With HSE06, we obtain for K2CdSnS4 (space group I-42m) (+1.5% biaxial strain in the (110) plane) a calculated min. direct gap of 3.100 eV.